First-principles data

HSE06 on r2SCAN geometries gives an In atom (neighbours O at 2.13, 2.16, 2.18, 2.18 and 2.22 Å; nearest metal Ga at 3.10 Å; 2.36 Å from the defect) at an O vacancy (charge +1; the missing O was bonded to 3 In; nearest metals In at 1.8 Å, In at 2.3 Å, In at 2.4 Å, Ga at 2.9 Å and Ga at 3.5 Å) in non-crystalline InGaZnO4 formed by cooling at 3 kelvin per picosecond (remark: not checked against measurements; a learned potential made the glass; it may ionize in a larger cell; this method's Ga and In couplings were 30 to 70% too small in two measured radicals; the isotropic part lacks core polarization; this form is never the stable one in HSE06) a ¹¹⁵In isotropic hyperfine coupling constant of 211 MHz, a ¹¹⁵In HFCC (smallest-magnitude principal component) of 204 MHz, a ¹¹⁵In A-tensor principal value (middle by absolute value) of 204 MHz and a ¹¹⁵In hyperfine interaction along the principal axis of strongest coupling of 224 MHz.